First-principles data

| Compound | Case | Functional | Remark | ¹⁹⁷Au Fermi contact term a<sub>iso</sub> [MHz] | Dipolar part T of the ¹⁹⁷Au hyperfine coupling (A∥ = a<sub>iso</sub> + 2T) [MHz] |
|---|---|---|---|---|---|
| silicon | Au at a substitutional site paired with Fe at an interstitial site (Au<sub>Si</sub>–Fe<sub>i</sub>), charge 0, spin 3/2, about Cs symmetry, nucleus: Au with 4 Si at 2.33 to 2.47 Å and 1 Fe at 2.56 Å, part of the defect, 2.56 Å from the atom with the most spin | DD-PBE0 on HSE06 geometries | transition-metal guests' couplings missed their lab check | 9.79 | 2.03 |
| m-zirconia | substitutional Au on the Zr site (Au<sub>Zr</sub>), charge 0, spin 1/2, about C1 symmetry, nucleus: Au with 4 O at 1.94 to 2.01 Å, part of the defect, 3.03 Å from the atom with the most spin | r2SCAN on HSE06 geometries | transition-metal guests' couplings missed their lab check; this charge is never the stable one | 6.24 | 0.58 |